DFT results

crystal; symmetry; method; density of states within about 0.4 eV of the Fermi level [states/eV per atom]
Hf3Te2; I4/mmm; MS0; 0.591
TeZr7; Fm-3m; DFT-PBEsol; 1.154